LDA + Kubo-Greenwood on PBEsol geometries run on orthorhombic LuSi [Cmcm], random substitution of lutetium by silicon, Lu-site fraction 12%, overall site fraction 6.2/100, no phonons, direction-averaged (remark: many defects may have changed form on relaxing) finished: ρ0 = 119 micro-ohm cm, specific residual resistivity of the defects ρ0/c = 19 μΩ cm per % of sites
PBEsol + Kubo-Greenwood run on orthorhombic Co2Si [Pnma], random substitution of cobalt by silicon, 3.1 per 100 lattice sites, i.e. 5% of the Co sublattice, ferromagnetic initialization, static lattice, directionally averaged, two-current model (remark: may be somewhat high, as the method gives the perfect crystal a resistivity too; spin mixing could raise it; unreliable and perhaps mostly an artifact, as the method gives even the perfect crystal a sizable resistivity; the host has few or slow carriers, so it may be off severalfold; any ferromagnetism of this host is weak, and may not be real) finished: ρ0 = 132 micro-ohm cm, specific residual resistivity of the defects ρ0/c = 42 μΩ cm per % of sites
PBEsol + Kubo-Greenwood run on cubic NZr [Fm-3m], random substitution of zirconium by tantalum, Zr-site fraction 6%, overall site fraction 2.9/100, no phonons, direction-averaged (remark: spin-orbit coupling, which is left out, could raise it) finished: ρ0 = 2.5 micro-ohm cm, specific residual resistivity of the defects ρ0/c = 0.87 μΩ cm per % of sites
LDA + Kubo-Greenwood on PBEsol geometries run on cubic Cu [Fm-3m], random substitution of copper by nickel, defect-to-lattice-site ratio 5.8:100, frozen ions, orientationally averaged finished: ρ0 = 4.1 micro-ohm cm, specific residual resistivity of the defects ρ0/c = 0.71 μΩ cm per % of sites
r²SCAN + Kubo-Greenwood on PBEsol geometries run on trigonal NTa2 [P-3m1], random substitution of nitrogen by oxygen, N-site fraction 18%, overall site fraction 6.1/100, no phonons, direction-averaged finished: ρ0 = 20.8 micro-ohm cm, specific residual resistivity of the defects ρ0/c = 3.4 μΩ cm per % of sites
PBEsol + Kubo-Greenwood run on orthorhombic SiTi [Pnma], antisite mixing between the sublattices, LRO parameter S = 0.50 (S = 1 ordered, S = 0 random), ferromagnetic starting moments, static lattice, direction-averaged, two-current model with spin channels in parallel (remark: not checked against measurements; spin mixing could raise it; the lattice partly rebuilt itself on relaxing; a cell changed shape, which a film might not allow; relaxed without spin) finished: ρ0 = 187 micro-ohm cm
r²SCAN + Kubo-Greenwood on PBEsol geometries run on cubic AlMo3 [Pm-3n], randomly distributed O interstitials, defect-to-lattice-site ratio 12.0:100, frozen ions, orientationally averaged (remark: not checked against measurements) finished: ρ0 = 137 micro-ohm cm, specific residual resistivity of the defects ρ0/c = 11 μΩ cm per % of sites
r²SCAN + Kubo-Greenwood on PBEsol geometries run on cubic Rh [Fm-3m], random substitution of rhodium by chlorine, defect-to-lattice-site ratio 2.9:100, frozen ions, orientationally averaged finished: ρ0 = 11.7 micro-ohm cm, specific residual resistivity of the defects ρ0/c = 4.1 μΩ cm per % of sites
r²SCAN + Kubo-Greenwood on PBEsol geometries run on tetragonal Al3Ti [I4/mmm], antisite mixing between the sublattices, D0_22-type, order parameter η = 0.89 (η = 1 ordered, η = 0 random), moments initialized parallel, no thermal atomic motion, isotropic average, spin-up and spin-down conductivities summed (remark: not checked against measurements; spin mixing could raise it; this functional tends to overestimate metals' moments; relaxed without spin) finished: ρ0 = 101 micro-ohm cm
r²SCAN + Kubo-Greenwood on PBEsol geometries run on orthorhombic RhSi [Pnma], randomly distributed Si vacancies, Si-site fraction 24%, overall site fraction 12.0/100, no phonons, direction-averaged (remark: the lattice partly rebuilt itself on relaxing; a cell changed shape, which a film might not allow; not fully relaxed) finished: ρ0 = 173 micro-ohm cm, specific residual resistivity of the defects ρ0/c = 14 μΩ cm per % of sites